formula & space group & system & theory & plasma energy of the free electrons [eV] \\
\hline
LiZn₂ & I4₁/amd & - & r2SCAN, from the optical spectrum & 7.55 \\
beta-LuAlB₄ & - & wavelength: 633, thickness: 10 & r2SCAN+rVV10, from the optical spectrum & 4.45 \\
LiAuAl & P6₃/mmc & - & r2SCAN, from the optical spectrum & 7.37 \\
Ca2IrSiI & R3m & wavelength: 633, thickness: 10 & r2SCAN, from the optical spectrum & 4.14 \\
half-Heusler MgCuSn & - & - & r2SCAN, from the optical spectrum & 7.10 \\
Li₂AuAl & F-43m & - & r2SCAN, from the optical spectrum & 7.89 \\
ZrMoSb & I4/mmm & - & r2SCAN, from the optical spectrum & 2.44 \\
BaBiPo₃ & P4/nmm & - & r2SCAN, from the optical spectrum & 5.64 \\